DFT results

compound & space group & system & theory & remark & result & experiment \\
\hline
GaAl5Sb6 & Pmm2 & - & PBEsol & doubtful & orientationally averaged electronic relative permittivity ε_r,∞ 13.02; long-wavelength index of refraction (isotropic average) 3.608 & - \\
Zr3HfO8 & Pm-3m, no. 221 & - & MACE-MPA-0 (machine-learned potential) & - & average volume per atom 11.3 Å^3/atom & - \\
W6RuPt & P4/mmm & - & MACE-MPA-0 (machine-learned potential) & without LO-TO splitting & top zone-centre optical mode 120 cm⁻¹ & - \\
hafnia & P42/nmc, no. 137 & - & HSE06 & - & calculated bandgap 6.33 eV & HfO2 (amorphous): band gap = 5.7 eV (electron energy loss spectroscopy) \\
CaGa2S4 & Cccm & - & PBEsol & - & maximum first-shell Ca–neighbour separation r_max 3.008 Å & - \\
AgAl & P-6m2 & +2.4% uniaxial strain along [0001] & PBEsol & - & mean magnitude of the group velocity on the Fermi surface 9.653 10⁵ m/s; stress along the uniaxial loading direction (positive for tension) 2.836 GPa & - \\
ScAl3O6 & R3 & +2.4% uniaxial strain along [0001] & HSE03 & - & calculated minimum direct band gap 7.117 eV & - \\
K2NiF4-type Ca2SiO4 & I4/mmm & +1% biaxial strain in the (110) plane & PBEsol & - & (110) out-of-plane strain -0.456 % & - \\
TiMoTe4 & P4/mmm, no. 123 & ε_biax = +0.75% in the (001) plane & WC & - & net magnetic moment μ 0.40 μB/atom & - \\
Pt2SSe3 & P3m1, no. 156 & - & optB88-vdW & doubtful & DOS near E_F (about ±0.2 eV) 0.202 states/eV per atom & - \\
GaInSc2Se6 & R3, no. 146 & (0001) biaxial strain, ε_∥ = +2%, ε_⊥ = 0 & PBE & doubtful: the gap is so narrow that the bands may be inverted & direction-averaged hole mass m_h (harmonic mean) 0.654 mₑ & - \\
iron(II) iodide & P-3m1, no. 164 & ε_biax = -1.5% in the (0001) plane & rev-vdW-DF2 & doubtful: the average over energy may be far from the value at the Fermi level itself, and can even change the other way & DOS near E_F (about ±0.4 eV) 1.064 states/eV per atom & - \\
GeSi5N8 & R-3m, no. 166 & - & HSE06@PBE & - & calculated minimum direct band gap 3.632 eV & - \\
zinc-blende indium phosphide & F-43m, no. 216 & +1% [111] uniaxial strain & PBEsol & - & softest optical mode frequency at q = 0 (negative if unstable) 291.6 cm⁻¹ & - \\
AlGaInN3 & Cm, no. 8 & ε_biax = +2.4% in the (010) plane & revPBE & - & direction-averaged hole mass m_h (harmonic mean) 0.414 mₑ & - \\
Pb2ZrSnO6 & P4/mmm & on the lattice of Ba2ZrSnO6 & PBEsol & - & softest optical mode frequency at q = 0 (negative if unstable) -122.2 cm⁻¹ & - \\
VInSr2O6 & Fm-3m, no. 225 & in the unit cell of Sr2InTaO6 & r2SCAN & - & calculated bandgap 1.78 eV & - \\
Ca4PSbO & I4mm, no. 107 & - & PBE+D3(BJ) & - & average volume per atom 23.4 Å^3/atom & - \\
manganese telluride & P63/mmc, no. 194 & ε_biax = +1.2% in the (0001) plane & LDA & - & net magnetic moment μ 0.86 μB/atom & - \\
NiFe3N & Pm-3m, no. 221 & -1.5% [110] uniaxial strain & PBEsol & - & calculated density 7.727 g/cm3; ⟨d_NN⟩ 2.008 Å; shortest bond length from Ni to its first coordination sphere 2.598 Å; maximum first-shell Ni–neighbour separation r_max 2.657 Å; average lateral strain 0.493 % & - \\
Cs4Rb2Mn2O7 & P21/c & - & r2SCAN & - & calculated k-mesh bandgap (can be wider than the actual bandgap, values under 0.1 eV given as 0) 0.17 eV & - \\
Sn2Cd3Pt3 & Pm, no. 6 & ε_biax = -2% in the (001) plane & PBEsol & - & maximum first-shell Pt–neighbour separation r_max 3.643 Å; (001) out-of-plane strain 4.047 % & - \\
CoNiCu2 & Imm2 & +3% uniaxial strain along [001] & PBEsol & - & lattice parameter along the a axis 2.436 Å; length of lattice vector b 8.225 Å; c-axis length 4.414 Å; calculated density 9.189 g/cm3; ⟨d_NN⟩ 2.436 Å; shortest bond length from Ni to its first coordination sphere 2.436 Å & - \\
GaInS2 & P-6m2, no. 187 & - & PBE+D3 & - & direction-averaged hole mass m_h (harmonic mean) 0.350 mₑ; Voigt–Reuss–Hill shear modulus 21.21 GPa; E_Hill 52.84 GPa; elastic constant C11 90.02 GPa; elastic constant C12 26.89 GPa & - \\
Al12CuAgPt2 & P3m1, no. 156 & 20 GPa & PBEsol & - & average volume per atom 14.1 Å^3/atom & - \\
SnPbSTe & R3m, no. 160 & ε_biax = -1.2% in the (0001) plane & PBE & - & average volume per atom 30.0 Å^3/atom & - \\
HfSTe & - & free-standing 2D crystal & PBEsol & - & lattice parameter along the a axis 3.679 Å; length of lattice vector b 6.471 Å; ⟨d_NN⟩ 2.637 Å; geometric thickness (center to center of the outermost atoms) 3.808 Å & - \\
Zn2CdMgO4 & Pmm2, no. 25 & ε_biax = -2% in the (100) plane & LDA & - & average volume per atom 12.1 Å^3/atom & - \\
CrPtO2 & R-3m, no. 166 & - & r²SCAN+rVV10 & not the ground state & degree of spin polarisation around E_F -5.09 %; maximum spin magnetic moment on a single atom 2.855 μB & - \\
tetragonal CsO2 & I4/mmm & -1% biaxial strain in the (001) plane & AM05 & - & DOS near E_F (about ±0.2 eV) 2.294 states/eV per atom; mean magnitude of the group velocity on the Fermi surface 0.940 10⁵ m/s; strain energy per atom 1.099 meV atom⁻¹; avg. in-plane stress (+ = tension) -0.477 GPa & - \\
V2TiHfO8 & P2, no. 3 & - & PBEsol & - & average volume per atom 11.6 Å^3/atom & - \\
zinc-blende gallium bismuthide & - & - & PBE & - & bulk modulus 36 GPa & - \\